First-principles data

PtAuInTe3 in Cmcm by r2SCAN+rVV10 => main component V_zz of the EFG tensor at Pt 9.69 ×10²¹ V/m², η_Q(Pt) 0.88, main component V_zz of the EFG tensor at Au -14.8 ×10²¹ V/m², η_Q(Au) 0.12, absolute value of the nuclear quadrupole coupling constant of gold 196 MHz, highest ν_NQR(Au) 98.4 MHz
Pd9PtAu2 in P4/mmm by DFT (r2SCAN) => main component V_zz of the EFG tensor at Pt 1.13 ×10²¹ V/m², η_Q(Pt) 0.00, main component V_zz of the EFG tensor at Au 1.16 ×10²¹ V/m², η_Q(Au) 0.00, absolute value of the nuclear quadrupole coupling constant of gold 15.4 MHz, highest ν_NQR(Au) 7.68 MHz
Sr3Ir2Sn4 in C2/m by DFT (r2SCAN) => main component V_zz of the EFG tensor at Ir 9.14 ×10²¹ V/m², η_Q(Ir) 0.63, absolute value of the nuclear quadrupole coupling constant of iridium 180 MHz, highest ν_NQR(Ir) 96.0 MHz
Ti2Ni2Ir2ZnAl in P-4m2 by DFT (r2SCAN) => main component V_zz of the EFG tensor at Ir -1.49 ×10²¹ V/m², η_Q(Ir) 0.10
PbOsBr6 in C2/c by r2SCAN+rVV10 => main component V_zz of the EFG tensor at Os 25.4 ×10²¹ V/m², η_Q(Os) 0.21, absolute value of the nuclear quadrupole coupling constant of osmium 527 MHz, highest ν_NQR(Os) 265 MHz
Mn2FeIr in I-4m2 by DFT (r2SCAN) => main component V_zz of the EFG tensor at Ir 5.53 ×10²¹ V/m², η_Q(Ir) 0.00, absolute value of the nuclear quadrupole coupling constant of iridium 109 MHz, highest ν_NQR(Ir) 54.5 MHz
Ba3Sr2Ir in C2/c by r2SCAN+rVV10 => main component V_zz of the EFG tensor at Sr -4.39 ×10²¹ V/m², η_Q(Sr) 0.31, absolute value of the nuclear quadrupole coupling constant of strontium 32.4 MHz, highest ν_NQR(Sr) 5.36 MHz, main component V_zz of the EFG tensor at Ir 10.5 ×10²¹ V/m², η_Q(Ir) 0.74
TiRh2Pt in P4/mmm by DFT (r2SCAN) => main component V_zz of the EFG tensor at Pt -6.38 ×10²¹ V/m², η_Q(Pt) 0.00
MoRh4Ir in Cmmm by DFT (r2SCAN) => main component V_zz of the EFG tensor at Ir -5.22 ×10²¹ V/m², η_Q(Ir) 0.57
Rb3NaIr2O9 in P63/mmc by DFT (r2SCAN) => main component V_zz of the EFG tensor at Ir -4.66 ×10²¹ V/m², η_Q(Ir) 0.00
Ca4PdAu2 in R-3m by DFT (r2SCAN) => main component V_zz of the EFG tensor at Au -5.23 ×10²¹ V/m², η_Q(Au) 0.00
Rh2IrCu in P4/mmm by DFT (r2SCAN) => main component V_zz of the EFG tensor at Ir -5.70 ×10²¹ V/m², η_Q(Ir) 0.00, absolute value of the nuclear quadrupole coupling constant of iridium 112 MHz, highest ν_NQR(Ir) 56.2 MHz
ZrFeIr4Zn2 in P4/mmm by DFT (r2SCAN) => main component V_zz of the EFG tensor at Ir -3.97 ×10²¹ V/m², η_Q(Ir) 0.59, absolute value of the nuclear quadrupole coupling constant of iridium 78.2 MHz, highest ν_NQR(Ir) 41.3 MHz
CeAuI5 in C2/c by r2SCAN+rVV10 => main component V_zz of the EFG tensor at Au 29.9 ×10²¹ V/m², η_Q(Au) 0.44, absolute value of the nuclear quadrupole coupling constant of gold 396 MHz, highest ν_NQR(Au) 204 MHz
CaAu2Ga5 in Immm by DFT (r2SCAN) => main component V_zz of the EFG tensor at Au 10.0 ×10²¹ V/m², η_Q(Au) 0.66
K3IrO5 in P3_121 by DFT (r2SCAN) => main component V_zz of the EFG tensor at Ir -71.0 ×10²¹ V/m², η_Q(Ir) 0.06, absolute value of the nuclear quadrupole coupling constant of iridium 1400 MHz, highest ν_NQR(Ir) 701 MHz
Y2Ir2Cu in C2/c by DFT (r2SCAN) => main component V_zz of the EFG tensor at Ir -36.0 ×10²¹ V/m², η_Q(Ir) 0.55, absolute value of the nuclear quadrupole coupling constant of iridium 710 MHz, highest ν_NQR(Ir) 372 MHz
CrIr in Pnma by DFT (r2SCAN) => main component V_zz of the EFG tensor at Ir 4.93 ×10²¹ V/m², η_Q(Ir) 0.58
CsHgHfTe3 in P-1 by r2SCAN+rVV10 => main component V_zz of the EFG tensor at Hg -22.6 ×10²¹ V/m², η_Q(Hg) 0.43
Pd4AuIn3 in P4/mmm by DFT (r2SCAN) => main component V_zz of the EFG tensor at Au -4.11 ×10²¹ V/m², η_Q(Au) 0.00
Y3AuS6 in P-1 by DFT (r2SCAN) => main component V_zz of the EFG tensor at Au 17.9 ×10²¹ V/m², η_Q(Au) 0.18, absolute value of the nuclear quadrupole coupling constant of gold 236 MHz, highest ν_NQR(Au) 119 MHz
Sr5Au2 in C2/c by DFT (r2SCAN) => main component V_zz of the EFG tensor at Au -10.1 ×10²¹ V/m², η_Q(Au) 0.90, absolute value of the nuclear quadrupole coupling constant of gold 134 MHz, highest ν_NQR(Au) 75.2 MHz
Co3Pt in Pmm2 by DFT (r2SCAN) => main component V_zz of the EFG tensor at Pt -5.11 ×10²¹ V/m², η_Q(Pt) 0.07
Ba2CuOsO6 in I4/mmm by r2SCAN+U => main component V_zz of the EFG tensor at Os -10.8 ×10²¹ V/m², η_Q(Os) 0.00, absolute value of the nuclear quadrupole coupling constant of osmium 225 MHz, highest ν_NQR(Os) 112 MHz